DFT results

Q: What does GW (G0W0@r²SCAN) give for ScAl3N4 (space group Cm)?
A: The calculated energy band gap is 5.43 eV.

Q: What does HSE06 hybrid DFT give for Ag2S3 (space group C2/c)?
A: The calculated energy band gap is 2.28 eV.

Task: estimate the G0W0 with spin-orbit coupling result for CaBi2Se4 (space group R-3m).
Answer: calculated energy band gap 1.00 eV

Q: What does HSE06 hybrid DFT give for CaTm2O4 (space group Fd-3m) (remark: 4f levels left out)?
A: The calculated energy band gap is 5.67 eV.

Task: estimate the G0W0 with spin-orbit coupling result for SrLu2S4 (space group Pnma).
Answer: calculated energy band gap 3.25 eV

Q: What does HSE06 hybrid DFT give for NaAuO2 (space group Cmcm)?
A: The calculated energy band gap is 2.77 eV.

Q: What does HSE06 hybrid DFT give for Cu2ZnSiSe3S (space group P1)?
A: The calculated energy band gap is 2.15 eV.

Task: estimate the r2SCAN meta-GGA result for PrTiN2 (space group Pmmn) (remark: 4f levels left out).
Answer: calculated energy band gap 0.00 eV

Q: What does r²SCAN+U give for Sr3Cu2O5 (space group Immm)?
A: The calculated energy band gap is 1.42 eV.

Q: What does r²SCAN+D4 give for beta′-As2Te3 (space group P21/m)?
A: The calculated energy band gap is 0.47 eV.
In the lab, As2Te3 (monoclinic, C2/m) shows a band gap of 1.0 eV (0 K).

Q: What does rev-vdW-DF2 give for CdI2-type HfTe2?
A: The calculated energy band gap is 0.00 eV.

Q: What does r²SCAN+U give for Fe-langasite Sr3Fe3SbSi2O14?
A: The calculated energy band gap is 2.98 eV.

Q: What does GW (G0W0@r²SCAN) give for Tl2CdGeTe4 (space group I-42m) (start: r²SCAN)?
A: The calculated energy band gap is 1.23 eV.

Task: estimate the r2SCAN meta-GGA result for TiNbSbO6 (space group P-1).
Answer: calculated energy band gap 2.59 eV

Q: What does TASK give for MgZn4Te5 (space group I-4)?
A: The calculated energy band gap is 2.88 eV.

Task: estimate the HSE06 hybrid DFT result for TbPO4 (space group I41/amd) (remark: 4f levels left out).
Answer: calculated energy band gap 7.88 eV